With the RPA on the bulk modulus (on r2SCAN's orbitals), we obtain for tetragonal S4 Se1 Zn5 [I-4m2] a bulk modulus by the RPA of 75.2 GPa.
With the RPA on the bulk modulus (on r2SCAN's orbitals), we obtain for cubic Hf1 Mo1 Nb2 [F-43m] a bulk modulus by the RPA of 170 GPa.
With the RPA on the bulk modulus (on r2SCAN's orbitals), we obtain for rhombohedral Mg1 N2 Ti1 [R-3m] a bulk modulus by the RPA of 208 GPa.
Calculations on tetragonal Ga1 In1 S4 Zn1 [I-4] with the RPA on the bulk modulus (on r2SCAN's orbitals) yield a bulk modulus by the RPA of 45.2 GPa.
With the RPA on the bulk modulus (on r2SCAN's orbitals), we obtain for tetragonal La2 P4 Pd3 [P-4m2] a bulk modulus by the RPA of 125 GPa.
With the RPA on the bulk modulus (on r2SCAN's orbitals), we obtain for orthorhombic Ni2 Sc2 Si3 [Cmcm] a bulk modulus by the RPA of 137 GPa.
Calculations on KMgCl3 [Pm-3m] with the RPA on the bulk modulus (on r2SCAN's orbitals) yield a bulk modulus by the RPA of 37.8 GPa.
Calculations on orthorhombic Hf3 O1 Zn1 [Cmcm] with the RPA on the bulk modulus (on r2SCAN's orbitals) yield a bulk modulus by the RPA of 159 GPa.